Task: estimate the LAK + Landauer transport result for the Σ5 (001) twist grain boundary in rock-salt TiN (remark: the same calculation in r2SCAN missed its lab check on pure metals' clean boundaries).
Answer: specific resistance 1.21 fΩ m², mean electron reflection probability 57.7 % and Landauer conductance per area 0.4772 ×10¹⁵ S/m²

Task: estimate the PBEsol + Landauer transport result for the C40 NbSi2(0001) / 7 atomic planes of Ta-terminated rock-salt TaN(111) / C40 NbSi2(0001) junction (written from the bottom layer up, lattice-matched with 3:7:3 surface cells, strains up to 0.6%, close-packed rows misoriented by 17° at the lower interface and 17° at the upper) (remark: the same calculation in r2SCAN missed its lab check on sharp joins of pure metals; an idealized interface).
Answer: specific resistance 4.42 fΩ m², mean electron reflection probability 61.5 % and Landauer conductance per area 0.1390 ×10¹⁵ S/m²

Task: estimate the LAK + Landauer transport result for the Σ13 (31-40)[0001] symmetric tilt grain boundary in hcp Ru (remark: the same calculation in r2SCAN missed its lab check).
Answer: specific resistance 0.694 fΩ m², mean electron reflection probability 50.2 % and Landauer conductance per area 0.7246 ×10¹⁵ S/m²

Q: What does LAK + Landauer transport give for the Ti-terminated rock-salt TiN(111) / C11b MoSi2(110) junction (bottom-up sequence, lattice matching 7:3 (surface cells), largest strain 0.6%, in-plane rotation of close-packed rows 19° per successive crystal) (remark: the same calculation in r2SCAN missed its lab check on sharp joins of pure metals; an idealized interface; sensitive to the cell, as the crystal has few channels)?
A: The specific resistance is 10.4 fΩ m², the mean electron reflection probability (incident from the lower TiN) is 95.1 %, the mean electron reflection probability (incident from the upper MoSi2) is 38.3 % and the Landauer conductance per area is 0.06423 ×10¹⁵ S/m².

Q: What does r2SCAN + Landauer transport give for the Al-terminated θ-CuAl2(110) / about 5 Å of melt-quenched TaN / Al-terminated θ-CuAl2(110) junction (mean of 3 small samples, listed from the bottom up, close-packed rows parallel) (remark: this method missed its lab check on sharp joins of pure metals; a learned potential made the glass; the film has reacted with the leads)?
A: The specific resistance is 3.53 fΩ m².

Task: estimate the LAK + Landauer transport result for the Si-terminated fluorite CoSi2(111) / 4 atomic planes of bcc Ta(110) / Si-terminated fluorite CoSi2(111) junction (bottom-to-top order, 5:8:5 commensurate interface supercell (surface cells per layer), max. strain 1%, layer-to-layer twist of close-packed rows 25°, then 25°, top and bottom electrodes aligned) (remark: the same calculation in r2SCAN missed its lab check on sharp joins of pure metals; an idealized interface).
Answer: specific resistance 2.46 fΩ m², mean electron reflection probability 66.9 % and Landauer conductance per area 0.2717 ×10¹⁵ S/m²

Task: estimate the LAK + Landauer transport result for the Σ5 (430)/(100)[001] asymmetric tilt grain boundary in fcc Al (remark: the same calculation in r2SCAN missed its lab check).
Answer: specific resistance 0.423 fΩ m², mean electron reflection probability (incident from the (430) grain) 35.3 %, mean electron reflection probability (incident from the (100) grain) 38.9 % and Landauer conductance per area 0.8767 ×10¹⁵ S/m²

Task: estimate the r2SCAN + Landauer transport result for the stack of fcc copper (111) topped by Al₃Ir (11-20) in its P63/mmc phase (bottom → top, 21:2 surface cells, ε_max = 2.6%, close-packed rows ∥) (remark: this method missed its lab check on sharp joins of pure metals; an idealized interface).
Answer: specific resistance 4.76 fΩ m², mean electron reflection probability (incident from the lower Cu) 87.6 %, mean electron reflection probability (incident from the upper Al3Ir) 44.0 % and Landauer conductance per area 0.1383 ×10¹⁵ S/m²

Task: estimate the LAK + Landauer transport result for the D022 Al3Ti(112) / 7 atomic planes of Ta-terminated rock-salt TaN(111) / D022 Al3Ti(112) junction (listed from the bottom up, matched at 3:10:3 surface cells, strained by up to 1.5%, each crystal's close-packed rows turned from the last one's by 28° then 28°, the two leads aligned) (remark: the same calculation in r2SCAN missed its lab check on sharp joins of pure metals; an idealized interface).
Answer: specific resistance 3.07 fΩ m², mean electron reflection probability 61.2 % and Landauer conductance per area 0.1992 ×10¹⁵ S/m²

Q: What does PBEsol+SOC + Landauer transport give for the Σ19 (116)[1-10] symmetric tilt grain boundary in fcc Ir (remark: the same calculation in r2SCAN missed its lab check; may include another fault beside the boundary; may depend on the cell's size)?
A: The specific resistance is 0.685 fΩ m², the mean electron reflection probability is 57.1 % and the Landauer conductance per area is 0.8335 ×10¹⁵ S/m².

Q: What does LAK + Landauer transport give for the C40 TaSi2(0001) / 4 atomic planes of hcp Ru(0001) / C40 TaSi2(0001) junction (layers bottom-up, 1:3:1 surface cells, max. strain 1.3%, close-packed directions parallel) (remark: the same calculation in r2SCAN missed its lab check on sharp joins of pure metals; an idealized interface; a lower structure may exist)?
A: The specific resistance is 4.75 fΩ m², the mean electron reflection probability is 61.6 % and the Landauer conductance per area is 0.1297 ×10¹⁵ S/m².

Task: estimate the PBEsol+SOC + Landauer transport result for the bcc Mo(001) / bcc W(001) junction (bottom-up layer order, up to 0.3% applied strain, close-packed rows parallel) (remark: the same calculation in r2SCAN missed its lab check; an idealized interface).
Answer: specific resistance 0.335 fΩ m², mean electron reflection probability (incident from the lower Mo) 40.5 %, mean electron reflection probability (incident from the upper W) 9.28 % and Landauer conductance per area 0.7428 ×10¹⁵ S/m²

Q: What does PBEsol + Landauer transport give for the asymmetric 44.4° grain boundary (1 -11 5)/(-1 -1 1) (Σ21) in fluorite PtAl2 (remark: the same calculation in r2SCAN missed its lab check on pure metals' clean boundaries)?
A: The specific resistance is 0.968 fΩ m², the mean electron reflection probability (incident from the (1 -11 5) grain) is 46.9 %, the mean electron reflection probability (incident from the (-1 -1 1) grain) is 47.5 % and the Landauer conductance per area is 0.4878 ×10¹⁵ S/m².

Q: What does r2SCAN + Landauer transport give for the Si-rich antiphase boundary on (1 1 1) with displacement vector 1/2[1 0 0] in fluorite NiSi2 (remark: this method missed its lab check on pure metals' clean boundaries)?
A: The specific resistance is 1.04 fΩ m², the mean electron reflection probability is 37.2 % and the Landauer conductance per area is 0.3586 ×10¹⁵ S/m².

Task: estimate the PBEsol+SOC + Landauer transport result for the hcp Os(0001)/fcc Cu(111) interface (bottom-up sequence, lattice matching 13:16 (surface cells), largest strain 1.2%, in-plane rotation of close-packed rows 14° per successive crystal) (remark: the same calculation in r2SCAN missed its lab check; an idealized interface).
Answer: specific resistance 1.36 fΩ m², mean electron reflection probability (incident from the lower Os) 66.1 %, mean electron reflection probability (incident from the upper Cu) 58.8 % and Landauer conductance per area 0.4593 ×10¹⁵ S/m²

Task: estimate the LAK + Landauer transport result for the (011) twinning boundary of C54 TiSi₂ (cell setting with a < b < c) (remark: the same calculation in r2SCAN missed its lab check on pure metals' clean boundaries).
Answer: specific resistance 0.810 fΩ m², mean electron reflection probability 33.3 % and Landauer conductance per area 0.4108 ×10¹⁵ S/m²

Q: What does r2SCAN + Landauer transport give for the bcc molybdenum (110) junction with an approximately 10 Å thick melt-quenched TaN film at the interface (most stable of 3 small samples, stacking sequence given bottom to top, close-packed rows aligned) (remark: this method missed its lab check on sharp joins of pure metals; a learned potential made the glass)?
A: The specific resistance is 4.32 fΩ m², the mean electron reflection probability is 83.3 % and the Landauer conductance per area is 0.1928 ×10¹⁵ S/m².

Task: estimate the LAK + Landauer transport result for the asymmetric 52.2° grain boundary (5 -11 3)/(-5 -9 7) (Σ31) in CsCl-type RhAl (remark: the same calculation in r2SCAN missed its lab check on pure metals' clean boundaries; may depend on the cell's size; a form of nearly equal energy has another resistance; may not be converged).
Answer: specific resistance 5.24 fΩ m², mean electron reflection probability (incident from the (5 -11 3) grain) 68.9 %, mean electron reflection probability (incident from the (-5 -9 7) grain) 68.0 % and Landauer conductance per area 0.1306 ×10¹⁵ S/m²

Q: What does r2SCAN + Landauer transport give for the Σ49 (853)[-111] symmetric tilt grain boundary in bcc W (remark: this method missed its lab check; may not be converged)?
A: The specific resistance is 1.25 fΩ m², the mean electron reflection probability is 51.0 % and the Landauer conductance per area is 0.4079 ×10¹⁵ S/m².

Q: What does PBEsol + Landauer transport give for the Σ59 (553)[1-10] symmetric tilt grain boundary in rock-salt TaC (remark: the same calculation in r2SCAN missed its lab check on pure metals' clean boundaries)?
A: The specific resistance is 1.22 fΩ m², the mean electron reflection probability is 58.0 % and the Landauer conductance per area is 0.4741 ×10¹⁵ S/m².

Q: What does LAK + Landauer transport give for the Σ13 (510)[001] symmetric tilt grain boundary in C11b MoSi2 (remark: the same calculation in r2SCAN missed its lab check on pure metals' clean boundaries; sensitive to the cell, as the crystal has few channels)?
A: The specific resistance is 10.9 fΩ m², the mean electron reflection probability is 52.3 % and the Landauer conductance per area is 0.04808 ×10¹⁵ S/m².

Q: What does LAK + Landauer transport give for the Lu-rich antiphase boundary on (1 0 1) with displacement vector 1/2[1 -1 0] in L12 Al3Lu (remark: the same calculation in r2SCAN missed its lab check on pure metals' clean boundaries)?
A: The specific resistance is 1.35 fΩ m², the mean electron reflection probability is 43.3 % and the Landauer conductance per area is 0.3216 ×10¹⁵ S/m².

Q: What does PBEsol+SOC + Landauer transport give for the N-terminated rock-salt TaN(111) / MnP-type NiSi(010) junction (listed from the bottom up, matched at 10:3 surface cells, strained by up to 1.7%, each crystal's close-packed rows turned from the last one's by 7°) (remark: the same calculation in r2SCAN missed its lab check on sharp joins of pure metals; an idealized interface; may not be converged)?
A: The specific resistance is 3.01 fΩ m², the mean electron reflection probability (incident from the lower TaN) is 84.9 %, the mean electron reflection probability (incident from the upper NiSi) is 57.3 % and the Landauer conductance per area is 0.2364 ×10¹⁵ S/m².

Task: estimate the PBEsol + Landauer transport result for the fcc Ir(111) / melt-quenched TaN (≈ 15 Å) / fcc Ir(111) trilayer (lowest total energy among 3 small samples, order bottom to top, close-packed directions parallel, twinned leads) (remark: the same calculation in r2SCAN missed its lab check on sharp joins of pure metals; a learned potential made the glass).
Answer: specific resistance 5.55 fΩ m², mean electron reflection probability 91.5 % and Landauer conductance per area 0.1647 ×10¹⁵ S/m²